Relaxed structures from a DFT study of Zn at the Σ5 (310)[001] symmetric tilt grain boundary in fcc Al

They can include metastable forms and reference structures, such as a clean host or a free molecule. Learned potentials proposed many of the starting structures, and made any amorphous part.

A periodic cell (Al175Zn), relaxed in r2SCAN with the first 24 atoms held:
176
Lattice="7.9893 6.3161 0 -7.9893 6.3161 0 0 0 28.652" pbc="T T T"
Al -0.998 0.87 0
Al -2.996 2.927 0
Al 0.999 2.927 0
Al -4.993 7.186 0
Al -0.999 7.186 0
Al 2.996 7.186 0
Al -2.996 9.243 0
Al 0.999 9.243 0
Al -2.996 5.407 1.286
Al 0.999 5.407 1.286
Al 4.993 5.407 1.286
Al 0.999 11.723 1.286
Al -0.998 3.461 1.794
Al 2.996 3.46 1.794
Al -0.999 9.777 1.794
Al 2.996 9.777 1.794
Al -0.998 3.461 26.858
Al 2.996 3.46 26.858
Al -0.999 9.777 26.858
Al 2.996 9.777 26.858
Al -2.996 5.407 27.366
Al 0.999 5.407 27.366
Al 4.993 5.407 27.366
Al 0.999 11.723 27.366
Al 1.001 1.57 2.378
Al -2.994 7.886 2.379
Al 1 7.886 2.379
Al 4.995 7.887 2.379
Al -4.993 6.022 3.04
Al -0.998 6.022 3.042
Al 2.996 6.023 3.04
Al 6.992 6.022 3.041
Al -2.991 4.092 3.722
Al 1.003 4.092 3.723
Al 4.997 4.092 3.724
Al 1.004 10.408 3.723
Al -0.994 2.208 4.299
Al -4.989 8.525 4.298
Al -0.994 8.524 4.299
Al 3 8.526 4.299
Al -6.984 6.634 4.948
Al -2.99 6.633 4.947
Al 1.004 6.634 4.947
Al 4.998 6.634 4.948
Al -4.986 4.739 5.577
Al -0.991 4.739 5.578
Al 3.004 4.739 5.577
Al -0.99 11.055 5.578
Al -2.989 2.839 6.215
Al 1.007 2.838 6.215
Al -2.987 9.153 6.216
Al 1.005 9.153 6.216
Al -0.987 0.938 6.837
Al -4.98 7.254 6.839
Al -0.987 7.253 6.837
Al 3.007 7.254 6.838
Al -2.986 5.361 7.483
Al 1.008 5.361 7.483
Al 5.004 5.359 7.483
Al 1.008 11.676 7.483
Al -0.985 3.463 8.106
Al 3.014 3.462 8.106
Al -0.985 9.777 8.109
Al 3.006 9.779 8.106
Al 1.014 1.562 8.741
Al -2.977 7.877 8.745
Al 1.007 7.878 8.748
Al 5.005 7.878 8.743
Al -4.979 5.981 9.371
Al -0.983 5.985 9.374
Al 3.012 5.982 9.373
Al 7.006 5.987 9.37
Al -2.98 4.097 10.022
Al 1.017 4.097 10.021
Al 5.021 4.089 10.023
Al 1.008 10.406 10.023
Al -0.981 2.213 10.598
Al -4.976 8.527 10.594
Zn -0.98 8.522 10.561
Al 3.013 8.528 10.596
Al -6.97 6.598 11.278
Al -2.974 6.602 11.279
Al 1.017 6.602 11.279
Al 5.014 6.597 11.28
Al -4.975 4.737 11.942
Al -0.978 4.744 11.949
Al 3.018 4.737 11.94
Al -0.978 11.046 11.938
Al -2.976 2.845 12.524
Al 1.021 2.845 12.524
Al -2.967 9.158 12.514
Al 1.012 9.158 12.515
Al -0.977 0.895 13.039
Al -4.972 7.214 13.036
Al -0.978 7.238 13.016
Al 3.016 7.215 13.036
Al -0.976 3.386 14.321
Al 3.026 3.387 14.319
Al -0.976 9.708 14.32
Al 3.012 9.704 14.319
Al -2.974 5.44 14.359
Al 1.019 5.442 14.357
Al 5.014 5.449 14.378
Al 1.024 11.765 14.378
Al -0.978 0.918 15.617
Al -4.969 7.233 15.613
Al -0.978 7.23 15.603
Al 3.013 7.234 15.613
Al -2.981 2.857 16.124
Al 1.018 2.857 16.124
Al -2.977 9.172 16.129
Al 1.014 9.172 16.129
Al -4.975 4.748 16.703
Al -0.982 4.748 16.701
Al 3.013 4.748 16.703
Al -0.981 11.064 16.702
Al -6.973 6.609 17.366
Al -2.977 6.609 17.365
Al 1.014 6.609 17.365
Al 5.01 6.609 17.366
Al -0.985 8.539 18.049
Al -0.985 2.226 18.051
Al -4.979 8.541 18.05
Al 3.01 8.541 18.05
Al -2.981 4.108 18.627
Al 1.013 4.108 18.626
Al 5.009 4.108 18.627
Al 1.013 10.424 18.627
Al -4.98 5.994 19.272
Al -0.986 5.994 19.273
Al 3.009 5.994 19.272
Al 7.004 5.994 19.272
Al 1.013 1.572 19.905
Al -2.982 7.888 19.905
Al 1.012 7.888 19.905
Al 5.007 7.888 19.905
Al -0.988 3.473 20.543
Al 3.007 3.474 20.543
Al -0.987 9.79 20.542
Al 3.008 9.79 20.543
Al -2.985 5.371 21.166
Al 1.01 5.372 21.167
Al 5.005 5.372 21.167
Al 1.01 11.688 21.167
Al -0.992 0.948 21.812
Al -4.986 7.264 21.812
Al -0.991 7.264 21.812
Al 3.003 7.264 21.812
Al -2.99 2.846 22.436
Al 1.006 2.846 22.436
Al -2.989 9.162 22.436
Al 1.006 9.162 22.436
Al -4.989 4.747 23.074
Al -0.994 4.747 23.073
Al 3 4.747 23.073
Al -0.994 11.063 23.074
Al -6.985 6.641 23.704
Al -2.99 6.64 23.704
Al 1.004 6.64 23.704
Al 4.999 6.641 23.704
Al -0.995 2.211 24.353
Al -4.99 8.527 24.353
Al -0.995 8.527 24.353
Al 3 8.527 24.353
Al -2.992 4.094 24.929
Al 1.003 4.094 24.93
Al 4.997 4.095 24.929
Al 1.003 10.411 24.929
Al -4.992 6.024 25.612
Al -0.997 6.025 25.612
Al 2.998 6.024 25.612
Al 6.993 6.025 25.612
Al 1 1.57 26.274
Al -2.996 7.887 26.273
Al 1 7.887 26.273
Al 4.994 7.887 26.273

A periodic cell (Al176Zn), relaxed in r2SCAN with the first 24 atoms held:
177
Lattice="7.9893 6.3161 0 -7.9893 6.3161 0 0 0 28.652" pbc="T T T"
Al -0.998 0.87 0
Al -2.996 2.927 0
Al 0.999 2.927 0
Al -4.993 7.186 0
Al -0.999 7.186 0
Al 2.996 7.186 0
Al -2.996 9.243 0
Al 0.999 9.243 0
Al -2.996 5.407 1.286
Al 0.999 5.407 1.286
Al 4.993 5.407 1.286
Al 0.999 11.723 1.286
Al -0.998 3.461 1.794
Al 2.996 3.46 1.794
Al -0.999 9.777 1.794
Al 2.996 9.777 1.794
Al -0.998 3.461 26.858
Al 2.996 3.46 26.858
Al -0.999 9.777 26.858
Al 2.996 9.777 26.858
Al -2.996 5.407 27.366
Al 0.999 5.407 27.366
Al 4.993 5.407 27.366
Al 0.999 11.723 27.366
Al 1 1.572 2.371
Al -2.996 7.889 2.372
Al 1 7.889 2.369
Al 4.995 7.889 2.372
Al -4.993 6.028 3.032
Al -0.999 6.027 3.03
Al 2.998 6.027 3.028
Al 6.991 6.026 3.031
Al -2.993 4.097 3.712
Al 1.002 4.096 3.714
Al 4.998 4.098 3.712
Al 1.004 10.411 3.714
Al -0.993 2.213 4.29
Al -4.99 8.529 4.29
Al -0.994 8.531 4.286
Al 3 8.531 4.287
Al -6.985 6.64 4.932
Al -2.99 6.641 4.935
Al 1.003 6.645 4.924
Al 5 6.641 4.934
Al -4.986 4.748 5.562
Al -0.993 4.748 5.559
Al 3.006 4.748 5.557
Al -0.989 11.064 5.561
Al 1.006 2.845 6.201
Al -2.991 2.851 6.195
Al -2.985 9.165 6.194
Al 1.007 9.164 6.203
Al -0.985 0.949 6.821
Al -4.984 7.265 6.821
Al -0.985 7.268 6.818
Al 3.007 7.268 6.818
Al 1.009 5.38 7.437
Al -2.989 5.372 7.464
Al 5.007 5.372 7.465
Al 1.009 11.688 7.464
Al -0.99 3.475 8.078
Al 3.015 3.474 8.078
Al -0.98 9.793 8.092
Al 3.005 9.794 8.091
Al 1.013 1.571 8.729
Al -2.976 7.897 8.707
Al 1.012 7.896 8.73
Al 5.002 7.896 8.707
Al -0.973 6.001 9.334
Al 3.002 5.999 9.335
Al -4.986 5.997 9.356
Al 7.016 5.996 9.355
Al 1.015 4.141 9.933
Al -2.98 4.101 9.997
Al 5.012 4.099 9.997
Al 1.016 10.437 10.02
Al -0.987 2.22 10.568
Al -4.97 8.536 10.567
Al -0.97 8.541 10.585
Al 3.002 8.542 10.587
Al -2.935 6.613 11.185
Al 4.975 6.612 11.184
Al -6.971 6.636 11.323
Al 1.021 6.605 11.28
Al -4.974 4.745 11.929
Al -1.003 4.756 11.918
Al 3.041 4.756 11.92
Al -0.977 11.062 11.928
Al 1.021 2.986 12.357
Al -2.974 2.876 12.504
Al -2.975 9.191 12.504
Al 1.02 9.163 12.535
Al -4.785 7.194 13.005
Al -1.001 7.214 13.029
Al 3.043 7.214 13.031
Al 6.822 7.194 13.007
Zn 1.021 1.373 14.267
Al -0.944 3.389 14.32
Al 2.989 3.387 14.32
Al 1.02 5.478 14.337
Al -1.008 9.657 14.327
Al 3.05 9.654 14.328
Al -2.965 5.4 14.378
Al 5.003 5.404 14.383
Al 1.022 11.473 14.568
Al -0.994 7.2 15.623
Al 3.03 7.2 15.625
Al -1.106 0.874 15.653
Al -4.84 7.189 15.65
Al -2.972 2.852 16.145
Al -2.984 9.169 16.144
Al 1.015 9.102 16.157
Al 1.016 2.919 16.276
Al -4.975 4.719 16.733
Al -0.993 4.728 16.728
Al 3.024 4.728 16.728
Al -0.979 11.036 16.733
Al -6.972 6.594 17.371
Al -2.949 6.588 17.441
Al 1.016 6.573 17.38
Al 4.981 6.588 17.44
Al -0.986 2.196 18.082
Al -4.976 8.512 18.081
Al -0.982 8.52 18.068
Al 3.008 8.52 18.068
Al -2.974 4.08 18.654
Al 1.013 4.112 18.707
Al 5.004 4.081 18.655
Al 1.014 10.404 18.653
Al -4.985 5.972 19.296
Al -0.98 5.978 19.31
Al 3.005 5.978 19.309
Al 7.01 5.972 19.297
Al 1.013 1.551 19.93
Al -2.981 7.873 19.941
Al 1.013 7.871 19.923
Al 5.006 7.872 19.94
Al -0.992 3.457 20.574
Al 3.014 3.457 20.573
Al -0.986 9.775 20.563
Al 3.006 9.775 20.564
Al -2.985 5.356 21.189
Al 1.01 5.362 21.208
Al 5.006 5.356 21.189
Al 1.011 11.672 21.191
Al -0.989 0.933 21.833
Al -4.986 7.248 21.833
Al -0.99 7.252 21.833
Al 3.003 7.253 21.833
Al -2.989 2.835 22.458
Al 1.007 2.832 22.455
Al 1.007 9.149 22.451
Al -2.987 9.151 22.458
Al -4.989 4.735 23.091
Al -0.995 4.736 23.092
Al 3.003 4.736 23.093
Al -0.992 11.05 23.091
Al -6.984 6.63 23.722
Al -2.989 6.63 23.718
Al 1.005 6.634 23.726
Al 5 6.631 23.718
Al -0.994 2.203 24.365
Al -4.99 8.52 24.364
Al -0.995 8.52 24.367
Al 3 8.52 24.366
Al -2.991 4.087 24.941
Al 1.004 4.086 24.94
Al 4.998 4.087 24.941
Al 1.004 10.401 24.939
Al -4.991 6.023 25.621
Al -0.997 6.022 25.623
Al 2.999 6.022 25.622
Al 6.993 6.022 25.621
Al 1 1.568 26.283
Al -2.994 7.884 26.282
Al 1.001 7.884 26.285
Al 4.997 7.884 26.281

A slab (Al176Zn), relaxed in r2SCAN with the first 24 atoms held:
177
Lattice="7.9893 6.3161 0 -7.9893 6.3161 0 0 0 40.44" pbc="T T F"
Al -0.998 3.526 19.047
Al 2.997 3.526 19.047
Al -0.998 9.842 19.047
Al 2.997 9.842 19.047
Al -2.995 5.48 19.573
Al 0.999 5.48 19.573
Al 4.994 5.48 19.573
Al 0.999 11.796 19.573
Al -2.995 2.933 20.843
Al 0.999 2.933 20.843
Al -2.995 9.249 20.843
Al 0.999 9.249 20.843
Al -0.998 0.877 21.005
Al -4.992 7.193 21.005
Al -0.998 7.193 21.005
Al 2.997 7.193 21.005
Al -2.995 5.362 22.151
Al 0.999 5.362 22.151
Al 4.994 5.362 22.151
Al 0.999 11.678 22.151
Al -0.998 3.425 22.66
Al 2.997 3.425 22.66
Al -0.998 9.741 22.66
Al 2.997 9.741 22.66
Al -0.993 3.568 6.559
Al 3.002 3.57 6.559
Al -0.992 9.884 6.56
Al 3.003 9.884 6.559
Al -2.989 5.398 7.038
Al 1.006 5.398 7.038
Al 5.002 5.399 7.038
Al 1.008 11.714 7.039
Al -0.992 1.019 7.594
Al -4.986 7.335 7.592
Al -0.992 7.334 7.594
Al 3.003 7.334 7.595
Al -2.989 2.887 8.353
Al 1.006 2.887 8.352
Al -2.989 9.204 8.352
Al 1.006 9.203 8.354
Al -4.988 4.799 9.001
Al -0.995 4.799 9
Al 3 4.799 9
Al -0.994 11.115 9
Al -6.984 6.683 9.561
Al -2.991 6.683 9.561
Al 1.005 6.682 9.562
Al 4.999 6.683 9.561
Al -0.993 2.229 10.219
Al -4.988 8.546 10.219
Al -0.994 8.545 10.22
Al 3.001 8.546 10.22
Al -2.991 4.118 10.868
Al 1.003 4.118 10.868
Al 4.998 4.119 10.868
Al 1.003 10.434 10.869
Al -4.986 6.026 11.487
Al -0.991 6.025 11.486
Al 3.003 6.025 11.487
Al 6.999 6.025 11.487
Al 1.004 1.597 12.109
Al -2.991 7.913 12.108
Al 1.004 7.913 12.109
Al 4.999 7.913 12.108
Al 3.001 3.502 12.75
Al -0.994 3.502 12.75
Al -0.994 9.819 12.751
Al 3.001 9.819 12.751
Al -2.993 5.418 13.376
Al 1.002 5.417 13.377
Al 4.998 5.417 13.375
Al 1.002 11.733 13.378
Al -0.998 0.996 14.018
Al -4.992 7.312 14.018
Al -0.998 7.312 14.018
Al 2.997 7.312 14.018
Al -2.994 2.893 14.642
Al 1.001 2.892 14.642
Al -2.994 9.21 14.641
Al 1.001 9.209 14.643
Al -4.989 4.796 15.268
Al -0.994 4.797 15.267
Al 3.001 4.797 15.267
Al -0.994 11.113 15.268
Al -6.985 6.692 15.903
Al -2.991 6.693 15.902
Al 1.004 6.693 15.902
Al 4.999 6.692 15.902
Al -0.996 2.264 16.552
Al -4.991 8.579 16.552
Al -0.996 8.58 16.551
Al 2.999 8.58 16.552
Al -2.993 4.157 17.124
Al 1.002 4.156 17.124
Al 4.997 4.156 17.124
Al 1.002 10.472 17.126
Al -4.991 6.081 17.802
Al -0.997 6.08 17.802
Al 2.998 6.081 17.802
Al 6.993 6.08 17.804
Al 0.998 1.625 18.453
Al -2.995 7.942 18.453
Al 0.999 7.942 18.453
Al 4.992 7.942 18.452
Al 1 1.54 23.236
Al -2.994 7.853 23.232
Al 1.001 7.855 23.231
Al 4.996 7.854 23.233
Al -4.992 5.986 23.894
Al -0.994 5.988 23.894
Al 2.996 5.986 23.894
Al 6.995 5.987 23.893
Al -2.992 4.053 24.576
Al 1 4.051 24.576
Al 4.994 4.053 24.577
Al 1.001 10.372 24.571
Al -0.998 2.167 25.162
Al -4.991 8.483 25.162
Al -0.999 8.485 25.157
Al 2.998 8.486 25.156
Al -6.99 6.596 25.801
Al -2.996 6.597 25.791
Al 0.999 6.593 25.8
Al 4.994 6.595 25.791
Al -4.995 4.697 26.427
Al -0.999 4.693 26.429
Al 2.994 4.693 26.428
Al -0.999 11.014 26.427
Al -2.996 2.791 27.072
Al 0.999 2.792 27.066
Al -2.997 9.106 27.069
Al 0.999 9.115 27.051
Al -0.998 0.884 27.696
Al -4.99 7.201 27.695
Al -1.004 7.199 27.689
Al 3.008 7.199 27.688
Al -3 5.297 28.327
Al 1.002 5.295 28.332
Al 5.003 5.298 28.328
Al 1.002 11.621 28.337
Al -0.988 3.404 28.958
Al 2.998 3.402 28.959
Al -0.99 9.722 28.958
Al 2.996 9.721 28.957
Al 1.001 7.83 29.542
Al 1.002 1.502 29.591
Al -2.992 7.814 29.596
Al 4.994 7.813 29.599
Al -4.985 5.933 30.238
Al -1.013 5.92 30.204
Al 3.013 5.92 30.205
Al 6.986 5.933 30.237
Al -3.013 4.052 30.87
Al 1.001 4.051 30.897
Al 5.015 4.052 30.868
Al 1 10.39 30.878
Al -0.999 2.184 31.471
Al -4.988 8.501 31.468
Al -0.988 8.49 31.459
Al 2.99 8.49 31.461
Al 1.002 6.616 31.974
Al -6.986 6.593 32.111
Al -2.959 6.582 32.143
Al 4.965 6.581 32.147
Al -1.078 4.678 32.815
Al 3.078 4.676 32.813
Al -4.98 4.731 32.854
Al -1.003 11.046 32.852
Al -3.045 2.751 33.431
Al -2.94 9.068 33.428
Al 1.001 9.161 33.374
Al 1.004 2.812 33.494
Al -1 0.962 33.907
Al -4.984 7.278 33.904
Al -0.884 7.225 33.953
Al 2.885 7.224 33.952
Zn 1.002 5.348 34.32

A slab (Al175Zn), relaxed in r2SCAN with the first 24 atoms held:
176
Lattice="7.9893 6.3161 0 -7.9893 6.3161 0 0 0 40.44" pbc="T T F"
Al -0.998 3.526 19.047
Al 2.997 3.526 19.047
Al -0.998 9.842 19.047
Al 2.997 9.842 19.047
Al -2.995 5.48 19.573
Al 0.999 5.48 19.573
Al 4.994 5.48 19.573
Al 0.999 11.796 19.573
Al -2.995 2.933 20.843
Al 0.999 2.933 20.843
Al -2.995 9.249 20.843
Al 0.999 9.249 20.843
Al -0.998 0.877 21.005
Al -4.992 7.193 21.005
Al -0.998 7.193 21.005
Al 2.997 7.193 21.005
Al -2.995 5.362 22.151
Al 0.999 5.362 22.151
Al 4.994 5.362 22.151
Al 0.999 11.678 22.151
Al -0.998 3.425 22.66
Al 2.997 3.425 22.66
Al -0.998 9.741 22.66
Al 2.997 9.741 22.66
Zn 1.005 7.966 6.122
Al -0.996 3.586 6.537
Al 3.012 3.585 6.543
Al -0.875 9.846 6.489
Al 2.888 9.841 6.492
Al 1.008 5.431 6.948
Al -3.042 5.373 7.013
Al 5.06 5.374 7.014
Al 1.009 11.784 7.071
Al -0.996 1.037 7.59
Al -1.069 7.299 7.633
Al 3.083 7.298 7.631
Al -4.972 7.353 7.592
Al -3.02 2.886 8.294
Al 1.007 2.898 8.331
Al -2.954 9.204 8.3
Al 1.007 9.237 8.469
Al -4.995 4.794 8.983
Al -0.995 4.805 8.974
Al 3.008 4.805 8.976
Al -0.983 11.111 8.984
Al 1.006 6.673 9.546
Al -6.983 6.695 9.565
Al -3.007 6.672 9.573
Al 5.022 6.673 9.573
Al -0.999 2.236 10.205
Al -1.007 8.538 10.239
Al 3.018 8.539 10.238
Al -4.979 8.551 10.204
Al -2.991 4.118 10.845
Al 5.002 4.119 10.849
Al 1.006 4.122 10.854
Al 1.005 10.452 10.904
Al -4.989 6.025 11.483
Al -0.986 6.024 11.484
Al 3.002 6.023 11.482
Al 7.003 6.024 11.482
Al 1.006 1.605 12.103
Al -2.997 7.913 12.112
Al 1.006 7.912 12.109
Al 5.008 7.913 12.11
Al -0.994 3.505 12.743
Al 3.004 3.506 12.744
Al -0.999 9.822 12.752
Al 3.012 9.821 12.753
Al -2.992 5.414 13.368
Al 1.003 5.416 13.374
Al 4.998 5.415 13.372
Al 1.003 11.74 13.391
Al -0.995 0.997 14.018
Al -4.991 7.314 14.016
Al -0.995 7.309 14.017
Al 2.998 7.309 14.016
Al -2.991 2.892 14.642
Al 1.002 2.892 14.634
Al -2.994 9.211 14.643
Al 1.003 9.208 14.634
Al -4.987 4.798 15.272
Al -0.995 4.793 15.266
Al 3.002 4.794 15.263
Al -0.995 11.113 15.27
Al -6.986 6.695 15.906
Al -2.989 6.692 15.899
Al 1.004 6.69 15.899
Al 4.998 6.692 15.898
Al -0.992 8.581 16.549
Al 2.997 8.581 16.547
Al -0.994 2.264 16.551
Al -4.991 8.581 16.55
Al -2.991 4.155 17.126
Al 1.004 4.157 17.123
Al 4.998 4.155 17.125
Al 1.003 10.473 17.125
Al -4.991 6.081 17.803
Al -0.997 6.08 17.802
Al 2.998 6.082 17.802
Al 6.992 6.081 17.802
Al 4.993 7.943 18.45
Al 0.999 1.625 18.453
Al -2.995 7.943 18.45
Al 0.998 7.942 18.45
Al 1 1.539 23.23
Al -2.997 7.855 23.234
Al 1.004 7.855 23.233
Al 4.996 7.853 23.232
Al -4.992 5.988 23.889
Al -0.994 5.988 23.887
Al 2.998 5.987 23.89
Al 6.993 5.983 23.896
Al 1.001 4.049 24.573
Al -2.994 4.051 24.573
Al 4.998 4.051 24.576
Al 1.001 10.367 24.576
Al -0.996 2.166 25.153
Al -4.991 8.484 25.161
Al -0.996 8.483 25.155
Al 2.997 8.484 25.163
Al -6.989 6.594 25.79
Al -2.997 6.593 25.788
Al 1.001 6.593 25.79
Al 4.991 6.593 25.792
Al -4.993 4.692 26.418
Al -1 4.695 26.42
Al 2.994 4.693 26.423
Al -0.998 11.004 26.438
Al -2.992 2.785 27.058
Al 0.999 2.786 27.059
Al -2.988 9.1 27.069
Al 0.993 9.102 27.069
Al -0.995 0.873 27.686
Al -4.984 7.191 27.691
Al -0.996 7.197 27.685
Al 2.992 7.193 27.691
Al -2.994 5.294 28.327
Al 1.003 5.294 28.328
Al 4.99 5.292 28.33
Al 1.009 11.608 28.329
Al -0.992 3.402 28.936
Al 2.999 3.401 28.94
Al 3.003 9.719 28.939
Al -0.992 9.699 28.986
Al 0.996 1.493 29.57
Al -2.981 7.81 29.592
Al 0.99 7.81 29.589
Al 5 7.81 29.57
Al -4.971 5.932 30.234
Al -0.997 5.93 30.21
Al 2.978 5.933 30.237
Al 6.992 5.916 30.224
Al -2.999 4.053 30.86
Al 1.003 4.054 30.862
Al 4.992 4.065 30.863
Al 1.005 10.382 30.863
Al -0.996 2.17 31.43
Al -5.005 8.486 31.416
Al 3.008 8.485 31.416
Al -0.996 8.48 31.552
Al -6.982 6.571 32.094
Al -2.919 6.597 32.15
Al 0.933 6.595 32.145
Al 4.993 6.573 32.095
Al -4.949 4.736 32.831
Al -0.998 4.66 32.765
Al 2.96 4.736 32.832
Al -0.995 11.001 32.886
Al -3.048 9.14 33.331
Al 1.057 9.143 33.336
Al -2.998 2.77 33.399
Al 1.007 2.768 33.397
Al -0.997 0.943 33.877
Al -4.962 7.28 33.88
Al 2.97 7.283 33.878

A slab (Al175Zn), relaxed in r2SCAN with the first 24 atoms held:
176
Lattice="7.9893 6.3161 0 -7.9893 6.3161 0 0 0 40.44" pbc="T T F"
Al -0.998 3.526 19.047
Al 2.997 3.526 19.047
Al -0.998 9.842 19.047
Al 2.997 9.842 19.047
Al -2.995 5.48 19.573
Al 0.999 5.48 19.573
Al 4.994 5.48 19.573
Al 0.999 11.796 19.573
Al -2.995 2.933 20.843
Al 0.999 2.933 20.843
Al -2.995 9.249 20.843
Al 0.999 9.249 20.843
Al -0.998 0.877 21.005
Al -4.992 7.193 21.005
Al -0.998 7.193 21.005
Al 2.997 7.193 21.005
Al -2.995 5.362 22.151
Al 0.999 5.362 22.151
Al 4.994 5.362 22.151
Al 0.999 11.678 22.151
Al -0.998 3.425 22.66
Al 2.997 3.425 22.66
Al -0.998 9.741 22.66
Al 2.997 9.741 22.66
Al -0.992 3.568 6.559
Al 3.003 3.568 6.561
Al -0.991 9.884 6.56
Al 3.003 9.883 6.561
Al -2.987 5.397 7.039
Al 1.006 5.398 7.039
Al 5.002 5.398 7.039
Al 1.007 11.713 7.04
Al -0.991 1.018 7.594
Al -4.985 7.334 7.596
Al -0.99 7.334 7.595
Al 3.004 7.334 7.595
Al -2.987 2.887 8.354
Al 1.006 2.887 8.354
Al -2.988 9.203 8.354
Al 1.006 9.203 8.355
Al -4.988 4.798 9.002
Al -0.994 4.798 9.001
Al 3.001 4.798 9.002
Al -0.994 11.114 9.001
Al -6.984 6.682 9.562
Al -2.989 6.682 9.562
Al 1.005 6.682 9.562
Al 5.001 6.682 9.562
Al -0.993 2.229 10.22
Al -4.987 8.545 10.221
Al -0.993 8.544 10.221
Al 3.002 8.545 10.221
Al -2.99 4.118 10.869
Al 1.004 4.118 10.869
Al 4.999 4.118 10.87
Al 1.004 10.434 10.87
Al -4.985 6.025 11.488
Al -0.99 6.025 11.488
Al 3.004 6.025 11.488
Al 6.999 6.025 11.487
Al 1.004 1.596 12.109
Al -2.99 7.912 12.11
Al 1.004 7.913 12.11
Al 4.999 7.913 12.109
Al -0.993 3.502 12.75
Al 3.002 3.503 12.751
Al -0.993 9.819 12.752
Al 3.002 9.819 12.752
Al -2.992 5.417 13.377
Al 1.003 5.417 13.377
Al 4.997 5.417 13.377
Al 1.002 11.734 13.377
Al -0.998 0.996 14.018
Al -4.993 7.312 14.019
Al -0.998 7.311 14.019
Al 2.997 7.312 14.018
Al -2.993 2.892 14.641
Al 1.001 2.893 14.642
Al -2.994 9.209 14.642
Al 1.001 9.209 14.642
Al -4.989 4.797 15.268
Al -0.994 4.797 15.268
Al 3.001 4.797 15.268
Al -0.994 11.114 15.268
Al -6.987 6.692 15.902
Al -2.991 6.692 15.902
Al 1.004 6.692 15.902
Al 4.998 6.693 15.902
Al -0.996 2.264 16.552
Al -4.991 8.58 16.552
Al -0.995 8.58 16.552
Al 2.999 8.58 16.551
Al -2.992 4.156 17.124
Al 1.002 4.156 17.125
Al 4.998 4.157 17.125
Al 1.003 10.473 17.125
Al -4.991 6.081 17.803
Al -0.997 6.08 17.802
Al 2.998 6.081 17.802
Al 6.993 6.081 17.802
Al 0.997 1.625 18.453
Al -2.996 7.941 18.452
Al 0.999 7.942 18.452
Al 4.993 7.942 18.453
Al 1 1.54 23.233
Al -2.993 7.855 23.235
Al 1.001 7.855 23.233
Al 4.996 7.856 23.233
Al -4.99 5.988 23.89
Al -0.996 5.987 23.89
Al 2.998 5.988 23.889
Al 6.993 5.988 23.892
Al -2.995 4.052 24.575
Al 1.001 4.052 24.575
Al 4.995 4.054 24.573
Al 1.001 10.37 24.573
Al -0.997 2.17 25.161
Al -4.991 8.487 25.16
Al -0.997 8.485 25.159
Al 2.997 8.487 25.16
Al -6.991 6.597 25.791
Al -2.997 6.595 25.791
Al 0.998 6.595 25.791
Al 4.993 6.597 25.792
Al -4.996 4.694 26.426
Al -1.001 4.697 26.427
Al 2.995 4.694 26.427
Al -1 11.014 26.423
Al -2.996 2.792 27.066
Al 0.999 2.792 27.066
Al -2.994 9.108 27.066
Al 0.998 9.108 27.065
Al -0.996 0.883 27.691
Al -4.992 7.197 27.689
Al -0.996 7.2 27.688
Al 2.999 7.197 27.688
Al -2.993 5.299 28.333
Al 1 5.298 28.333
Al 4.997 5.297 28.332
Al 1.001 11.613 28.333
Al -0.992 9.721 28.948
Al -0.993 3.408 28.954
Al 3 3.406 28.955
Al 3.003 9.723 28.955
Al 1 1.5 29.579
Al -3 7.815 29.57
Al 1.009 7.815 29.57
Al 4.997 7.818 29.579
Al -4.993 5.927 30.222
Al -0.997 5.932 30.228
Al 3 5.927 30.222
Al 6.992 5.928 30.224
Al -2.998 4.061 30.882
Al 1.004 4.06 30.883
Al 4.995 4.063 30.889
Al 1.001 10.379 30.888
Al -0.997 2.183 31.446
Al -4.988 8.494 31.45
Al -0.998 8.511 31.409
Al 2.993 8.493 31.449
Al -6.988 6.587 32.091
Al -3.004 6.573 32.093
Al 1.017 6.573 32.092
Al 5 6.587 32.092
Al -0.997 4.7 32.846
Al -5.006 4.706 32.855
Al 3.013 4.707 32.856
Al -0.996 11.035 32.854
Al -2.998 2.776 33.408
Al 1.006 2.776 33.408
Al -2.953 9.064 33.404
Al 0.96 9.064 33.406
Zn -0.995 7.22 33.711
Al -0.995 0.954 33.891
Al -4.989 7.266 33.892
Al 2.997 7.267 33.892
